Calculated properties

Task: estimate the r2SCAN result for ScPt$_2$Al [Fm$\bar{3}$m].
Answer: optical dielectric constant (real part, 633 nm) -9.3 and ε$_2$ at 633 nm 4.5

Q: What does r2SCAN give for Sc8P4Se3 [C2/m]?
A: The optical dielectric constant (real part, 633 nm) is 3.3 and the ε$_2$ at 633 nm is 6.7.

Task: estimate the r2SCAN result for Pd$_5$Pt$_4$Al$_4$ [I4/m].
Answer: optical dielectric constant (real part, 633 nm) -7.3 and ε$_2$ at 633 nm 19

Task: estimate the r2SCAN result for CaY$_2$Sc [P4/mmm].
Answer: optical dielectric constant (real part, 633 nm) -7.0 and ε$_2$ at 633 nm 15

Task: estimate the r2SCAN result for Sc6SnGe2Te3 [C2/m].
Answer: optical dielectric constant (real part, 633 nm) 5.1 and ε$_2$ at 633 nm 14

Task: estimate the r2SCAN+rVV10 result for SrTa$_3$Se$_6$ [P6$_3$/mcm].
Answer: optical dielectric constant (real part, 633 nm) 13 and ε$_2$ at 633 nm 4.8

Task: estimate the r2SCAN result for Sc4Ru2PtSn [R-3m].
Answer: optical dielectric constant (real part, 633 nm) 0.07 and ε$_2$ at 633 nm 9.9

Q: What does r2SCAN give for Zr$_7$Co$_2$Pt$_2$ [Imm2]?
A: The optical dielectric constant (real part, 633 nm) is -3.0 and the ε$_2$ at 633 nm is 22.

Task: estimate the r2SCAN result for Sc3Al5 [Cmcm].
Answer: optical dielectric constant (real part, 633 nm) -2.0 and ε$_2$ at 633 nm 18

Q: What does r2SCAN give for Sc$_4$Rh$_2$CuAg [R$\bar{3}$m]?
A: The optical dielectric constant (real part, 633 nm) is -1.7 and the ε$_2$ at 633 nm is 9.4.

Task: estimate the r2SCAN result for Mn$_2$Ni$_9$Ge [P4/mmm].
Answer: optical dielectric constant (real part, 633 nm) -4.3 and ε$_2$ at 633 nm 29

Task: estimate the r2SCAN+rVV10 result for RuSe [P4/nmm].
Answer: optical dielectric constant (real part, 633 nm) 14 and ε$_2$ at 633 nm 17

Task: estimate the r2SCAN result for TiCu$_3$Zn [Cmcm].
Answer: optical dielectric constant (real part, 633 nm) 0.59 and ε$_2$ at 633 nm 18

Task: estimate the r2SCAN result for CaAu3 [P63/mmc].
Answer: optical dielectric constant (real part, 633 nm) -14 and ε$_2$ at 633 nm 9.8

Task: estimate the r2SCAN result for La2GeSi [Amm2].
Answer: optical dielectric constant (real part, 633 nm) 5.7 and ε$_2$ at 633 nm 16

Q: What does r2SCAN give for Mg$_2$Ag$_2$Zn$_5$Al [P4/mbm]?
A: The optical dielectric constant (real part, 633 nm) is -28 and the ε$_2$ at 633 nm is 22.

Task: estimate the r2SCAN result for Sc3HfZr2N6 [C2/m].
Answer: optical dielectric constant (real part, 633 nm) -4.8 and ε$_2$ at 633 nm 1.0

Task: estimate the r2SCAN result for Li$_3$CmAs$_2$ [P$\bar{3}$m1].
Answer: optical dielectric constant (real part, 633 nm) 14 and ε$_2$ at 633 nm 9.5

Q: What does r2SCAN give for Sc$_3$Au$_4$Sn$_4$ [Immm]?
A: The optical dielectric constant (real part, 633 nm) is 4.2 and the ε$_2$ at 633 nm is 26.

Q: What does r2SCAN give for Ca$_2$AgZn$_3$Al$_4$ [P$\bar{4}$m2]?
A: The optical dielectric constant (real part, 633 nm) is -2.5 and the ε$_2$ at 633 nm is 17.

Q: What does r2SCAN give for LaRh2Ga [Pmmn]?
A: The optical dielectric constant (real part, 633 nm) is -0.35 and the ε$_2$ at 633 nm is 26.

Task: estimate the r2SCAN result for CuAu2Zn [I-4m2].
Answer: optical dielectric constant (real part, 633 nm) -14 and ε$_2$ at 633 nm 5.0

Task: estimate the r2SCAN result for Mg$_{14}$SnSi [P$\bar{6}$m2].
Answer: optical dielectric constant (real part, 633 nm) -34 and ε$_2$ at 633 nm 21

Q: What does r2SCAN give for Hf$_3$GeP$_2$ [Immm]?
A: The optical dielectric constant (real part, 633 nm) is 5.1 and the ε$_2$ at 633 nm is 12.